DFT results

formula; symmetry; theory; result; experiment
Au2MgLi3; C2/m; r²SCAN; "mass density 7.50 g/cm3; E_hull (compound itself excluded from the hull) 26 meV/atom; cohesive energy of the solid 2.67 eV atom⁻¹; density of states at the Fermi energy 0.31 per eV per atom"; -
ZnZr2Hf; Cmcm; r²SCAN; "mass density 8.49 g/cm3; E_hull (compound itself excluded from the hull) 82 meV/atom; cohesive energy of the solid 4.89 eV atom⁻¹; density of states at the Fermi energy 1.14 per eV per atom"; -
Zr2TaC2; R-3m; r²SCAN; "mass density 8.83 g/cm3; E_hull (compound itself excluded from the hull) 88 meV/atom; cohesive energy of the solid 7.69 eV atom⁻¹; density of states at the Fermi energy 0.28 per eV per atom"; -
Zn6Ba2Ge3; P-62m; r²SCAN; "mass density 6.22 g/cm3; E_hull (compound itself excluded from the hull) 39 meV/atom; cohesive energy of the solid 2.59 eV atom⁻¹; density of states at the Fermi energy 0.23 per eV per atom"; -
ordered GeTe0.875Se0.125; R3m; r²SCAN+rVV10; "mass density 6.02 g/cm3; E_hull (compound itself excluded from the hull) 37 meV/atom; cohesive energy of the solid 3.35 eV atom⁻¹"; -
Sr2ZrO4; P42/ncm; r²SCAN; "mass density 5.08 g/cm3; E_hull (compound itself excluded from the hull) 14 meV/atom; cohesive energy of the solid 6.35 eV atom⁻¹"; -
Pu2Sn; P63/mmc; r²SCAN; "mass density 12.11 g/cm3; E_hull (compound itself excluded from the hull) -4 meV/atom; cohesive energy of the solid 3.84 eV atom⁻¹; density of states at the Fermi energy 2.34 per eV per atom"; -
AlW3V4; Pmmm; r²SCAN; "mass density 11.29 g/cm3; E_hull (compound itself excluded from the hull) 51 meV/atom; cohesive energy of the solid 5.91 eV atom⁻¹; density of states at the Fermi energy 0.62 per eV per atom"; -
brookite (TiO2); -; r²SCAN; "mass density 4.13 g/cm3; E_hull (compound itself excluded from the hull) -147 meV/atom; cohesive energy of the solid 6.76 eV atom⁻¹"; "density = 4.17 g/cm³ (brookite, given as relative density); TiO2 (phase not stated): cohesive energy = 1913 kJ/mol (enthalpy of atomisation at 298.15 K)"
Tl5Cd2Te5; C2/m; r²SCAN+rVV10; "mass density 7.69 g/cm3; E_hull (compound itself excluded from the hull) 44 meV/atom; cohesive energy of the solid 2.60 eV atom⁻¹; density of states at the Fermi energy 0.22 per eV per atom"; -
Bi4CuLa2; P-4m2; r²SCAN+rVV10; "mass density 9.44 g/cm3; E_hull (compound itself excluded from the hull) 7 meV/atom; cohesive energy of the solid 3.98 eV atom⁻¹; density of states at the Fermi energy 0.43 per eV per atom"; -
HfBaN2; P4/nmm; r²SCAN; "mass density 7.97 g/cm3; E_hull (compound itself excluded from the hull) -115 meV/atom; cohesive energy of the solid 6.07 eV atom⁻¹"; -
Zn3Al2Te6; R3; r²SCAN+rVV10; "mass density 5.15 g/cm3; E_hull (compound itself excluded from the hull) 19 meV/atom; cohesive energy of the solid 3.03 eV atom⁻¹"; -
CaCdF4; I41/amd; r²SCAN+rVV10; "mass density 4.84 g/cm3; E_hull (compound itself excluded from the hull) 3 meV/atom; cohesive energy of the solid 4.59 eV atom⁻¹"; -
SnAgSe2; R-3m; r²SCAN+rVV10; "mass density 7.04 g/cm3; E_hull (compound itself excluded from the hull) -14 meV/atom; cohesive energy of the solid 3.37 eV atom⁻¹; density of states at the Fermi energy 0.23 per eV per atom"; SnAgSe2 (cubic, Fm-3m): density = 6.97 g/cm³
tetragonal TaNaO3; P4/mbm; r²SCAN; "mass density 7.05 g/cm3; E_hull (compound itself excluded from the hull) 8 meV/atom; cohesive energy of the solid 6.40 eV atom⁻¹"; TaNaO3 (Pnma): density = 7.127 g/cm³ (single crystal)